## trigonal Sn5SiC6 [No. 157]
DFT-LDA results
ΔE_f: 0.7 eV/atom

## monoclinic CuAl2B6 [No. 12]
PW91 results
remark: doubtful: it includes the strain energy of another functional's geometry
ΔE_f: 0.0 eV/atom

## Ta2O5 [Pbam]
DFT (PBE) results
ΔE_f: -2.8 eV/atom
expt.: Ta2O5 (β, orthorhombic): formation enthalpy = -2045.3 kJ/mol

## rhombohedral LiBiS3 [No. 167]
SevenNet-l3i5 (machine-learned potential) results
remark: doubtful: it relaxed to a cell whose proportions differ from the given one's by over 8%
ΔE_f: -0.2 eV/atom

## LiBiZr2O6 [R3]
DFT (r2SCAN) results
remark: doubtful: it includes the strain energy of another functional's geometry
ΔE_f: -2.9 eV/atom

## trigonal ordered In0.5Al0.5N [No. 156]
DFT-LDA results
ΔE_f: -0.8 eV/atom

## rhombohedral CuZn4O5 [No. 160]
DFT (PBE) results
ΔE_f: -1.2 eV/atom

## monoclinic HgZn3S3Te [No. 8]
MACE-MPA-0 (machine-learned potential) results
ΔE_f: -0.5 eV/atom

## cubic WN (tungsten mononitride) [No. 216]
SCAN results
remark: doubtful: it includes the strain energy of another functional's geometry
ΔE_f: 0.3 eV/atom
expt.: WN (phase not stated): formation enthalpy = -24 kJ/mol

## tetragonal Ba2ZrSnO6 [No. 123]
WC results
ΔE_f: -2.9 eV/atom

## Cu3TaAs2I2 [Imm2]
DFT (PBEsol) results
ΔE_f: 0.1 eV/atom

## rhombohedral TiMg [No. 166]
DFT (PBE) results
ΔE_f: 0.2 eV/atom

## tetragonal Ag3Cl2F [No. 139]
SevenNet-0+D3(BJ) (machine-learned potential) results
ΔE_f: -0.7 eV/atom

## trigonal Hf4BNS2 [No. 164]
DFT (PBE) results
remark: doubtful: it includes the strain energy of another functional's geometry
ΔE_f: -1.3 eV/atom

## tetragonal LaAlTe3 [No. 119]
DFT (PBE) results
ΔE_f: -0.9 eV/atom

## cubic AuIn [No. 221]
PET-OMat-S (machine-learned potential) results
ΔE_f: -0.1 eV/atom
expt.: AuIn (phase not stated): formation enthalpy = -10.8 kcal/mol (298.15 K)